Relaxed structures from a DFT study of Si on C's site near the interface of Al2O3 on 4H-SiC(0001)

They can include metastable forms and reference structures, such as a clean host or a free molecule. Learned potentials proposed many of the starting structures, and made any amorphous part.

A periodic cell (Al50C74H4O81Si76), relaxed in r2SCAN:
285
Lattice="11.0974 0 0 -0.4268 11.0892 0 0.2194 0.2714 24.2736" pbc="T T T"
C 8.169 0.778 0.114
C 4.27 4.393 0.131
C 5.582 9.608 0.139
C 10.316 3.061 0.218
C 7.305 3.724 0.207
C 6.482 6.63 0.188
C 3.423 7.483 0.226
C 0.439 8.181 0.202
C 8.693 8.897 0.207
C 2.571 10.459 0.226
C 0.05 0.076 0.275
C 5.166 1.487 0.299
C 2.2 2.313 0.357
C 1.286 5.213 0.371
C 9.453 5.958 0.423
Si 4.727 6.138 0.694
Si 6.916 8.385 0.715
Si 6.477 0.239 0.789
Si 8.597 2.501 0.788
Si 5.597 3.24 0.824
Si 3.898 9.2 0.821
Si 8.996 10.665 0.837
Si 0.448 1.821 0.877
Si 7.721 5.429 0.892
Si 1.706 6.992 0.856
Si 0.864 9.88 0.863
Si 3.479 1.048 0.957
Si 2.631 4.028 0.984
Si 10.698 4.719 1.05
Si 9.912 7.679 0.976
C 4.719 6.163 2.608
C 6.952 8.432 2.614
C 6.46 0.27 2.718
C 8.591 2.504 2.724
C 5.592 3.24 2.736
C 3.853 9.214 2.68
C 9.022 10.655 2.739
C 3.458 1.042 2.805
C 0.483 1.79 2.771
C 2.609 4.003 2.832
C 7.723 5.456 2.785
C 1.754 6.952 2.77
C 9.885 7.692 2.831
C 0.904 9.915 2.759
C 10.711 4.726 2.881
Si 5.187 7.927 3.061
Si 1.745 0.544 3.409
Si 9.864 1.289 3.389
Si 6.884 2.002 3.36
Si 3.901 2.77 3.425
Si 8.988 4.218 3.432
Si 6.006 4.968 3.371
Si 3.047 5.734 3.4
Si 8.164 7.191 3.392
Si 2.179 8.685 3.394
Si 10.293 9.429 3.41
Si 7.32 10.141 3.359
Si 4.327 10.893 3.393
Si 0.902 3.493 3.456
Si 0.063 6.463 3.458
Si 5.175 7.933 5.243
C 1.745 0.55 5.305
C 9.875 1.302 5.293
C 6.884 1.988 5.274
C 3.886 2.777 5.314
C 0.893 3.485 5.334
C 9.003 4.229 5.319
C 6.035 4.905 5.283
C 3.002 5.678 5.305
C 0.08 6.451 5.336
C 8.23 7.178 5.297
C 2.116 8.698 5.301
C 10.278 9.434 5.303
C 7.354 10.187 5.273
C 4.293 10.958 5.294
Si 6.455 0.276 5.914
Si 3.446 1.07 5.93
Si 0.47 1.774 5.941
Si 8.576 2.506 5.928
Si 5.617 3.21 5.922
Si 2.586 3.978 5.942
Si 10.716 4.727 5.947
Si 7.728 5.468 5.926
Si 1.774 6.952 5.948
Si 9.908 7.689 5.933
Si 0.867 9.921 5.937
Si 9.026 10.681 5.923
Si 4.699 5.984 6.022
Si 7.104 8.486 6.015
Si 3.726 9.327 6.02
C 6.444 0.28 7.806
C 3.456 1.041 7.822
C 0.477 1.77 7.829
C 8.57 2.509 7.821
C 5.608 3.247 7.818
C 2.611 3.989 7.835
C 10.718 4.729 7.832
C 7.736 5.477 7.812
C 1.766 6.944 7.836
C 9.877 7.701 7.817
C 0.902 9.905 7.83
C 9.011 10.656 7.817
C 4.741 6.172 7.89
C 6.914 8.435 7.882
C 3.86 9.195 7.893
Si 5.174 1.523 8.44
Si 10.281 2.995 8.447
Si 8.139 0.78 8.45
Si 2.184 2.27 8.465
Si 7.31 3.765 8.464
Si 4.32 4.457 8.492
Si 1.331 5.217 8.469
Si 9.442 5.981 8.454
Si 6.467 6.693 8.48
Si 3.464 7.438 8.479
Si 0.482 8.173 8.467
Si 8.607 8.932 8.491
Si 5.6 9.656 8.482
Si 2.59 10.425 8.505
Si 10.719 11.132 8.454
C 8.117 0.774 10.349
C 5.174 1.538 10.315
C 10.268 2.983 10.33
C 9.457 5.997 10.328
C 10.724 11.115 10.338
C 2.193 2.275 10.376
C 7.318 3.789 10.382
C 4.323 4.465 10.377
C 1.331 5.201 10.375
C 6.469 6.692 10.369
C 3.458 7.434 10.378
C 0.489 8.159 10.364
C 8.589 8.936 10.359
C 5.587 9.645 10.389
C 2.599 10.427 10.4
Si 0.471 1.759 10.922
Si 8.551 2.497 10.911
Si 5.622 3.252 10.948
Si 8.998 10.656 10.935
Si 6.404 0.285 10.999
Si 3.484 1.064 10.986
Si 2.617 3.994 10.975
Si 10.692 4.724 10.953
Si 4.764 6.206 10.973
Si 1.753 6.913 10.986
Si 9.866 7.714 10.989
Si 6.878 8.414 11.021
Si 3.875 9.159 10.983
Si 0.9 9.881 10.979
Si 7.79 5.53 11.052
H 0.499 1.715 12.396
O 10.595 4.672 12.537
H 4.729 6.181 12.465
O 6.179 0.34 12.629
O 8.428 2.445 12.572
O 5.611 3.189 12.619
O 9.757 7.885 12.644
O 6.915 8.274 12.62
O 3.752 9.25 12.636
O 0.873 9.681 12.624
O 9.071 10.744 12.568
O 3.632 1.158 12.662
O 2.76 4.011 12.655
O 8.022 5.682 12.686
O 1.829 6.866 12.651
Al 4.248 10.827 13.493
Al 4.005 2.904 13.586
Al 8.126 7.429 13.577
Al 9.347 4.139 13.661
Al 2.001 8.487 13.698
Al 10.175 9.443 13.712
Al 9.569 1.064 13.765
Al 6.906 2.372 13.771
Al 2.55 5.437 13.939
O 10.322 2.645 14.138
O 10.494 11.141 14.419
O 7.964 1.039 14.618
O 7.739 3.778 14.608
O 8.701 8.92 14.629
O 2.711 10.159 14.614
O 5.141 1.956 14.655
O 3.936 4.409 14.738
O 2.877 7.1 14.741
O 0.466 8.747 14.794
O 2.044 1.722 14.878
Al 1.108 11.095 14.878
O 1.262 4.579 14.969
Al 0.703 2.834 15.053
O 9.759 5.259 15.051
O 5.155 10.46 15.142
O 7.614 6.832 15.247
Al 7.935 5.15 15.739
Al 6.685 11.185 15.783
Al 0.131 5.518 15.984
Al 3.828 9.623 16.076
Al 8.141 8.393 16.228
Al 4.741 1.393 16.263
Al 4.445 4.416 16.423
Al 2.847 7.177 16.498
O 10.953 2.41 16.626
Al 0.374 8.625 16.619
O 0.592 10.697 16.614
O 0.985 6.899 16.654
O 6.235 4.401 16.762
O 4.537 8.009 16.822
O 6.4 1.386 16.902
O 2.321 8.897 16.866
O 7.367 10.021 16.9
O 3.475 11.132 17.034
O 4.057 2.796 17.141
O 9.699 8.458 17.157
O 8.887 5.08 17.32
O 3.258 5.549 17.273
Al 0.228 0.963 17.552
O 0.338 4.717 17.636
Al 6.846 2.958 17.689
Al 10.029 3.586 17.745
O 7.288 7.452 17.719
Al 1.917 10.467 17.858
O 8.524 2.635 18.077
Al 5.625 7.782 18.208
O 1.841 1.131 18.363
Al 1.871 5.191 18.406
Al 8.652 6.498 18.359
O 9.649 11.238 18.525
Al 3.276 2.14 18.581
O 0.58 9.076 18.599
Al 7.116 10.319 18.68
O 5.534 9.493 18.875
Al 9.9 9.095 18.98
O 10.622 2.629 19.223
O 2.374 3.58 19.201
Al 9.143 1.473 19.39
O 6.162 3.463 19.353
O 9.83 7.252 19.428
O 2.665 10.043 19.375
O 7.364 0.819 19.55
O 4.601 1.198 19.46
O 5.358 6.458 19.51
O 8.178 9.299 19.6
O 1.683 6.449 19.68
Al 4.297 10.48 19.655
O 8.137 5.52 19.761
Al 1.777 8.418 19.811
Al 6.477 5.119 19.933
Al 1.004 2.849 20.094
Al 5.92 2.045 20.443
O 3.402 8.148 20.545
Al 9.434 6.285 20.919
O 10.213 9.732 20.89
O 1.505 1.373 21.011
Al 4.415 6.898 21.053
O 9.612 1.179 21.191
O 0.671 4.182 21.18
Al 1.502 5.81 21.422
Al 8.541 9.192 21.387
O 4.525 10.335 21.418
Al 11.148 0.276 21.472
O 1.365 9.047 21.503
O 4.41 2.551 21.583
O 3.413 5.47 21.584
O 11.018 6.826 21.739
O 8.293 7.406 21.709
O 7.196 2.336 21.788
O 6.449 5.144 21.769
O 5.731 7.88 21.836
O 9.245 4.686 22.012
Al 3.028 9.335 21.995
O 7.293 10.359 21.955
Al 2.964 1.443 22.095
Al 8.262 0.947 22.373
Al 7.652 3.953 22.514
Al 6.89 6.782 22.541
Al 0.021 8.488 22.537
Al 5.771 9.603 22.451
Al 3.922 4.05 22.587
Al 10.841 4.195 22.73
O 2.725 10.959 22.98
O 0.39 0.391 23.124
O 3.494 8.015 23.068
O 9.421 9.164 23.078
O 2.581 2.81 23.153
O 1.229 5.247 23.215
H 5.361 1.748 23.478
H 9.721 6.274 23.608

A periodic cell (Al50C74H4O81Si76, charge +1, net moment 1 μB), relaxed in r2SCAN:
285
Lattice="11.0974 0 0 -0.4268 11.0892 0 0.2194 0.2714 24.2736" pbc="T T T"
C 8.171 0.779 0.112
C 4.269 4.393 0.127
C 5.582 9.61 0.136
C 10.317 3.062 0.215
C 7.305 3.725 0.204
C 6.481 6.631 0.184
C 3.422 7.485 0.225
C 0.436 8.183 0.197
C 8.692 8.898 0.205
C 2.571 10.461 0.224
C 0.051 0.076 0.272
C 5.167 1.489 0.298
C 2.202 2.312 0.353
C 1.285 5.212 0.367
C 9.452 5.959 0.42
Si 4.726 6.137 0.68
Si 6.917 8.387 0.702
Si 6.479 0.241 0.78
Si 8.597 2.503 0.78
Si 5.598 3.242 0.816
Si 1.702 6.993 0.847
Si 3.899 9.201 0.813
Si 8.997 10.666 0.831
Si 0.449 1.822 0.87
Si 7.72 5.43 0.882
Si 0.865 9.878 0.856
Si 3.48 1.049 0.953
Si 2.631 4.027 0.977
Si 10.697 4.719 1.043
Si 9.911 7.68 0.968
C 4.715 6.162 2.602
C 6.953 8.438 2.607
C 6.463 0.274 2.717
C 8.591 2.507 2.722
C 5.592 3.243 2.734
C 3.856 9.213 2.683
C 9.026 10.657 2.737
C 3.462 1.039 2.806
C 0.485 1.789 2.769
C 2.609 4 2.829
C 7.72 5.459 2.781
C 1.751 6.951 2.769
C 9.883 7.694 2.829
C 0.907 9.913 2.759
C 10.71 4.726 2.879
Si 5.194 7.92 3.035
Si 7.325 10.147 3.349
Si 1.747 0.544 3.404
Si 9.865 1.293 3.384
Si 6.885 2.008 3.354
Si 3.902 2.769 3.418
Si 8.986 4.222 3.426
Si 6.004 4.971 3.359
Si 3.042 5.731 3.39
Si 8.16 7.194 3.379
Si 2.183 8.68 3.383
Si 10.295 9.429 3.402
Si 4.333 10.892 3.384
Si 0.9 3.494 3.451
Si 0.058 6.463 3.451
Si 5.182 7.923 5.221
C 1.749 0.548 5.304
C 9.875 1.311 5.291
C 6.881 2.007 5.271
C 3.886 2.771 5.311
C 0.886 3.487 5.332
C 8.993 4.24 5.317
C 6.019 4.935 5.278
C 2.985 5.67 5.302
C 0.061 6.456 5.332
C 8.194 7.194 5.29
C 2.146 8.684 5.298
C 10.288 9.435 5.3
C 7.362 10.205 5.27
C 4.309 10.937 5.292
Si 6.463 0.298 5.922
Si 3.441 1.069 5.938
Si 0.467 1.779 5.944
Si 8.574 2.518 5.931
Si 5.606 3.222 5.927
Si 2.574 3.969 5.947
Si 10.707 4.73 5.949
Si 7.716 5.477 5.931
Si 9.895 7.701 5.937
Si 0.873 9.928 5.945
Si 9.038 10.697 5.927
Si 4.658 5.983 6.037
Si 1.756 6.944 5.955
Si 7.105 8.533 6.031
Si 3.713 9.349 6.057
C 6.445 0.288 7.807
C 3.457 1.04 7.823
C 0.476 1.772 7.829
C 8.568 2.515 7.821
C 5.604 3.256 7.818
C 2.608 3.989 7.835
C 10.713 4.732 7.832
C 7.729 5.483 7.812
C 1.76 6.944 7.837
C 9.869 7.705 7.816
C 0.904 9.904 7.83
C 9.011 10.661 7.816
C 4.733 6.178 7.89
C 6.906 8.444 7.881
C 3.865 9.191 7.895
Si 5.174 1.531 8.447
Si 8.141 0.789 8.457
Si 2.181 2.272 8.473
Si 10.278 2.999 8.452
Si 7.307 3.771 8.47
Si 4.314 4.458 8.501
Si 1.324 5.216 8.476
Si 9.437 5.983 8.458
Si 6.462 6.697 8.485
Si 3.453 7.435 8.494
Si 0.475 8.172 8.473
Si 8.607 8.94 8.497
Si 5.603 9.669 8.497
Si 2.584 10.432 8.516
Si 10.719 11.137 8.461
C 8.116 0.78 10.349
C 5.172 1.544 10.316
C 10.266 2.985 10.331
C 9.453 6.001 10.327
C 10.724 11.117 10.34
C 2.192 2.276 10.377
C 7.314 3.794 10.384
C 4.319 4.47 10.38
C 1.327 5.203 10.377
C 6.463 6.699 10.366
C 3.454 7.438 10.383
C 0.484 8.161 10.363
C 8.585 8.941 10.359
C 5.584 9.651 10.391
C 2.598 10.427 10.4
Si 0.469 1.762 10.928
Si 8.548 2.503 10.918
Si 8.996 10.661 10.943
Si 6.404 0.292 11.005
Si 3.484 1.067 10.991
Si 5.618 3.257 10.959
Si 2.613 3.996 10.983
Si 10.687 4.727 10.957
Si 4.761 6.21 10.98
Si 1.748 6.915 10.994
Si 9.861 7.716 10.994
Si 6.875 8.419 11.026
Si 3.875 9.162 10.992
Si 0.897 9.879 10.985
Si 7.786 5.535 11.056
H 0.501 1.718 12.4
O 10.586 4.677 12.538
H 4.732 6.187 12.47
O 6.179 0.343 12.63
O 8.424 2.451 12.573
O 5.602 3.19 12.624
O 9.754 7.889 12.643
O 6.911 8.282 12.621
O 3.758 9.254 12.639
O 0.876 9.675 12.623
O 9.07 10.749 12.571
O 3.628 1.154 12.66
O 2.754 4.012 12.658
O 8.011 5.695 12.684
O 1.825 6.868 12.653
Al 4.252 10.83 13.505
Al 3.988 2.895 13.602
Al 8.121 7.436 13.584
Al 9.35 4.136 13.673
Al 1.996 8.486 13.711
Al 10.18 9.441 13.723
Al 9.573 1.062 13.776
Al 6.905 2.375 13.778
Al 2.551 5.437 13.951
O 10.327 2.645 14.135
O 10.509 11.143 14.413
O 7.966 1.041 14.619
O 7.739 3.782 14.608
O 8.699 8.926 14.63
O 2.711 10.164 14.614
O 5.137 1.945 14.654
O 3.934 4.407 14.742
O 2.878 7.102 14.742
O 0.463 8.736 14.797
O 2.059 1.743 14.863
Al 1.12 11.116 14.884
O 1.259 4.586 14.97
Al 0.706 2.843 15.056
O 9.759 5.262 15.054
O 5.161 10.455 15.142
O 7.613 6.835 15.248
Al 7.93 5.153 15.744
Al 6.69 11.184 15.784
Al 0.129 5.523 15.989
Al 3.833 9.624 16.079
Al 8.144 8.396 16.231
Al 4.748 1.395 16.27
Al 4.449 4.42 16.426
Al 2.851 7.179 16.501
O 10.959 2.409 16.623
Al 0.379 8.625 16.622
O 0.6 10.71 16.613
O 0.991 6.899 16.662
O 6.241 4.405 16.759
O 4.54 8.01 16.822
O 6.408 1.388 16.901
O 2.323 8.901 16.864
O 7.372 10.022 16.903
O 3.48 11.134 17.035
O 4.064 2.8 17.142
O 9.703 8.46 17.156
O 8.888 5.08 17.322
O 3.263 5.552 17.274
Al 0.233 0.971 17.562
O 0.34 4.717 17.638
Al 6.854 2.96 17.686
Al 10.033 3.585 17.744
O 7.294 7.455 17.72
Al 1.921 10.472 17.858
O 8.53 2.633 18.078
Al 5.63 7.783 18.205
O 1.848 1.137 18.368
Al 1.873 5.194 18.402
Al 8.657 6.5 18.359
O 9.658 11.23 18.532
Al 3.284 2.147 18.582
O 0.582 9.081 18.597
Al 7.117 10.32 18.681
O 5.538 9.492 18.876
Al 9.902 9.101 18.974
O 10.633 2.618 19.215
O 2.382 3.586 19.202
O 6.17 3.462 19.35
Al 9.149 1.47 19.388
O 9.833 7.258 19.428
O 2.668 10.044 19.375
O 4.605 1.2 19.459
O 5.362 6.456 19.504
O 7.368 0.82 19.554
O 8.182 9.304 19.602
Al 4.3 10.483 19.649
O 1.685 6.452 19.678
O 8.142 5.522 19.763
Al 1.78 8.419 19.805
Al 6.482 5.118 19.926
Al 1.012 2.847 20.089
Al 5.931 2.042 20.435
O 3.404 8.147 20.544
Al 9.436 6.288 20.916
O 10.218 9.724 20.905
O 1.511 1.372 21.013
Al 4.419 6.894 21.036
O 9.618 1.178 21.192
O 0.674 4.18 21.176
Al 1.502 5.811 21.416
Al 8.54 9.192 21.385
O 4.524 10.339 21.415
Al 11.155 0.276 21.469
O 1.37 9.05 21.5
O 4.417 2.551 21.582
O 3.415 5.473 21.583
O 11.02 6.826 21.741
O 8.295 7.408 21.712
O 7.199 2.336 21.789
O 6.449 5.142 21.766
O 5.727 7.879 21.834
O 9.246 4.686 22.014
Al 3.032 9.334 21.986
O 7.293 10.359 21.957
Al 2.974 1.441 22.088
Al 8.264 0.947 22.365
Al 5.769 9.602 22.441
Al 7.654 3.954 22.506
Al 6.888 6.781 22.532
Al 0.016 8.498 22.518
Al 3.926 4.05 22.577
Al 10.842 4.192 22.721
O 2.731 10.959 22.985
O 0.395 0.387 23.125
O 3.493 8.025 23.073
O 9.417 9.167 23.081
O 2.588 2.806 23.154
O 1.23 5.243 23.214
H 5.36 1.751 23.477
H 9.724 6.274 23.606

A periodic cell (Al50C74H4O81Si76, charge +3, net moment 1 μB), relaxed in r2SCAN:
285
Lattice="11.0974 0 0 -0.4268 11.0892 0 0.2194 0.2714 24.2736" pbc="T T T"
C 8.164 0.783 0.113
C 4.268 4.394 0.123
C 5.582 9.619 0.138
C 0.054 0.021 0.234
C 10.305 3.059 0.199
C 7.299 3.733 0.199
C 6.492 6.646 0.18
C 3.426 7.489 0.221
C 0.442 8.171 0.18
C 8.727 8.897 0.194
C 2.57 10.463 0.216
C 5.162 1.493 0.296
C 2.196 2.302 0.335
C 1.283 5.205 0.356
C 9.453 5.961 0.415
Si 4.727 6.14 0.673
Si 6.894 8.402 0.719
Si 6.467 0.248 0.786
Si 8.586 2.516 0.781
Si 5.595 3.247 0.813
Si 1.708 6.984 0.838
Si 3.898 9.2 0.811
Si 0.436 1.839 0.853
Si 7.721 5.435 0.879
Si 0.883 9.847 0.864
Si 8.961 10.702 0.868
Si 3.477 1.048 0.951
Si 2.631 4.024 0.968
Si 10.698 4.719 1.036
Si 9.936 7.67 0.976
C 4.714 6.161 2.595
C 6.954 8.442 2.614
C 6.459 0.277 2.72
C 0.476 1.773 2.748
C 8.586 2.509 2.719
C 5.589 3.244 2.732
C 3.855 9.215 2.684
C 9.02 10.656 2.742
C 3.459 1.037 2.803
C 2.604 3.994 2.821
C 7.718 5.461 2.778
C 1.75 6.946 2.764
C 9.885 7.69 2.83
C 0.907 9.905 2.757
C 10.706 4.721 2.872
Si 5.191 7.914 3.033
Si 1.747 0.539 3.4
Si 9.857 1.3 3.388
Si 6.88 2.014 3.356
Si 3.902 2.767 3.415
Si 0.898 3.489 3.442
Si 8.982 4.224 3.425
Si 6.003 4.972 3.354
Si 3.041 5.724 3.385
Si 8.16 7.19 3.378
Si 2.185 8.672 3.382
Si 10.297 9.422 3.404
Si 7.313 10.15 3.36
Si 4.33 10.891 3.384
Si 0.059 6.455 3.45
Si 5.181 7.923 5.22
C 1.744 0.547 5.298
C 9.87 1.313 5.289
C 6.876 2.015 5.27
C 3.884 2.768 5.307
C 0.88 3.483 5.323
C 8.987 4.244 5.314
C 6.012 4.949 5.274
C 2.981 5.666 5.297
C 0.052 6.455 5.329
C 8.18 7.198 5.287
C 2.154 8.677 5.295
C 10.286 9.434 5.297
C 7.361 10.208 5.272
C 4.311 10.928 5.29
Si 6.459 0.308 5.931
Si 3.432 1.07 5.944
Si 0.461 1.781 5.948
Si 8.568 2.525 5.937
Si 5.597 3.228 5.934
Si 2.564 3.964 5.95
Si 7.71 5.481 5.937
Si 9.889 7.705 5.942
Si 9.039 10.704 5.934
Si 10.699 4.729 5.952
Si 4.641 5.979 6.048
Si 1.747 6.94 5.962
Si 7.106 8.544 6.043
Si 0.868 9.934 5.951
Si 3.7 9.358 6.072
C 6.443 0.291 7.808
C 3.455 1.04 7.821
C 0.475 1.77 7.827
C 8.565 2.517 7.821
C 5.601 3.259 7.818
C 2.604 3.988 7.833
C 10.71 4.73 7.83
C 7.725 5.484 7.812
C 1.756 6.942 7.836
C 9.864 7.704 7.814
C 0.903 9.901 7.829
C 9.01 10.661 7.815
C 4.729 6.181 7.89
C 6.901 8.445 7.882
C 3.865 9.188 7.894
Si 8.139 0.794 8.465
Si 5.171 1.535 8.455
Si 2.175 2.274 8.481
Si 10.274 3.001 8.458
Si 7.303 3.773 8.479
Si 4.307 4.457 8.509
Si 1.317 5.214 8.484
Si 9.432 5.983 8.463
Si 6.458 6.697 8.491
Si 3.445 7.434 8.506
Si 0.47 8.172 8.48
Si 8.607 8.944 8.505
Si 5.601 9.675 8.508
Si 2.576 10.437 8.525
Si 10.715 11.141 8.47
C 5.17 1.545 10.316
C 10.265 2.984 10.332
C 9.449 6 10.327
C 10.725 11.117 10.341
C 8.115 0.781 10.35
C 2.191 2.276 10.377
C 7.311 3.795 10.385
C 4.315 4.471 10.381
C 1.323 5.201 10.377
C 6.459 6.7 10.366
C 3.45 7.438 10.386
C 0.48 8.159 10.361
C 8.582 8.943 10.359
C 5.582 9.653 10.392
C 2.597 10.427 10.397
Si 0.469 1.762 10.936
Si 8.548 2.505 10.928
Si 6.404 0.291 11.014
Si 3.485 1.065 10.999
Si 5.617 3.257 10.97
Si 2.611 3.996 10.993
Si 10.684 4.725 10.963
Si 4.761 6.209 10.99
Si 1.745 6.912 11.003
Si 9.86 7.712 11
Si 6.873 8.418 11.033
Si 3.875 9.159 11.003
Si 0.896 9.874 10.992
Si 8.995 10.662 10.953
Si 7.783 5.536 11.063
H 0.505 1.719 12.407
O 10.578 4.68 12.541
H 4.734 6.187 12.478
O 6.178 0.34 12.632
O 8.424 2.456 12.576
O 5.595 3.187 12.628
O 9.752 7.892 12.642
O 6.907 8.289 12.624
O 3.759 9.255 12.643
O 0.881 9.669 12.623
O 9.073 10.753 12.575
O 3.626 1.147 12.661
O 2.749 4.009 12.661
O 8.001 5.707 12.684
O 1.824 6.866 12.655
Al 4.254 10.83 13.516
Al 3.971 2.885 13.62
Al 8.117 7.44 13.589
Al 9.357 4.129 13.689
Al 1.997 8.483 13.721
Al 10.188 9.439 13.734
Al 9.58 1.059 13.789
Al 6.904 2.38 13.786
Al 2.554 5.437 13.961
O 10.336 2.642 14.138
O 10.525 11.143 14.411
O 7.969 1.043 14.619
O 7.742 3.784 14.609
O 8.699 8.932 14.627
O 2.712 10.168 14.619
O 5.139 1.937 14.653
O 3.934 4.405 14.743
O 2.88 7.103 14.743
O 0.465 8.724 14.798
O 2.08 1.761 14.851
Al 1.135 11.134 14.889
O 1.261 4.591 14.973
Al 0.715 2.849 15.059
O 9.759 5.262 15.062
O 5.162 10.456 15.149
O 7.615 6.84 15.252
Al 7.926 5.155 15.744
Al 6.694 11.183 15.781
Al 0.132 5.528 15.992
Al 3.835 9.626 16.085
Al 8.147 8.397 16.228
Al 4.756 1.392 16.273
Al 4.455 4.423 16.424
Al 2.86 7.179 16.503
O 10.972 2.406 16.627
Al 0.391 8.621 16.619
O 0.616 10.727 16.616
O 1 6.897 16.673
O 6.247 4.409 16.755
O 4.543 8.015 16.821
O 6.415 1.384 16.906
O 2.325 8.902 16.872
O 7.378 10.025 16.902
O 3.484 11.137 17.047
O 4.073 2.8 17.14
O 9.712 8.467 17.145
O 8.88 5.067 17.326
O 3.271 5.552 17.275
Al 0.245 0.973 17.571
O 0.339 4.716 17.64
Al 6.867 2.963 17.671
Al 10.037 3.581 17.74
O 7.303 7.459 17.722
Al 1.926 10.475 17.865
O 8.539 2.617 18.07
Al 5.637 7.785 18.195
O 1.849 1.143 18.403
Al 1.876 5.195 18.393
Al 8.655 6.489 18.354
Al 3.293 2.152 18.576
O 0.582 9.087 18.603
O 9.686 11.223 18.562
Al 7.11 10.328 18.67
Al 9.899 9.089 18.94
O 5.541 9.492 18.885
O 10.633 2.617 19.223
O 2.391 3.587 19.208
O 6.185 3.459 19.342
Al 9.156 1.47 19.384
O 9.829 7.26 19.42
O 2.67 10.044 19.383
O 4.605 1.203 19.472
O 5.369 6.454 19.494
O 7.372 0.821 19.568
O 8.189 9.319 19.587
Al 4.301 10.486 19.646
O 1.691 6.455 19.673
O 8.143 5.526 19.77
Al 1.789 8.413 19.79
Al 6.484 5.114 19.913
Al 1.021 2.837 20.082
Al 5.956 2.035 20.416
O 3.41 8.147 20.546
Al 9.439 6.289 20.904
Al 4.428 6.888 21.011
O 10.212 9.68 20.958
O 1.495 1.367 21.065
O 9.627 1.165 21.197
O 0.681 4.175 21.171
Al 8.511 9.189 21.35
Al 11.156 0.253 21.425
Al 1.51 5.806 21.398
O 4.512 10.353 21.426
O 1.376 9.055 21.486
O 4.437 2.56 21.584
O 3.419 5.48 21.584
O 11.021 6.818 21.736
O 8.308 7.418 21.718
O 7.208 2.335 21.793
O 6.445 5.145 21.764
O 5.729 7.88 21.828
O 9.243 4.694 22.016
Al 3.032 9.332 21.97
O 7.288 10.354 21.964
Al 3.02 1.445 22.065
Al 8.262 0.944 22.351
Al 5.758 9.599 22.436
Al 7.652 3.958 22.494
Al 6.891 6.782 22.519
Al 0.012 8.5 22.473
Al 3.939 4.059 22.564
Al 10.839 4.203 22.7
O 2.695 10.964 22.991
O 2.599 2.794 23.149
O 3.505 8.049 23.08
O 9.373 9.142 23.121
O -0.155 11.286 23.136
O 1.23 5.237 23.211
H 5.361 1.755 23.475
H 9.726 6.284 23.601
